First-principles data

We ran r²SCAN+rVV10 on the band of the antisymmetric C-H stretch of CH2 bonded to C and Ru (2 modes per cell) at the reacting site after the step O-H* + Ru(EtCp)(dmpd) → O-Ru(dmpd)* + EtCpH (dmpd = 2,4-dimethylpentadienyl) on hydroxylated α-cristobalite SiO₂(101) (single silanols, 4.9 OH/nm²) (supercell cross-section 1.6 nm²) (remark: such values missed their lab check in r2SCAN+rVV10; the product may have lower forms) and found that its harmonic wavenumber (intensity-weighted mean) is 3153 cm-1, its anharmonic wavenumber (Morse estimate) is 3021 cm-1 and its harmonic wavenumber with D in place of H is 2345 cm-1.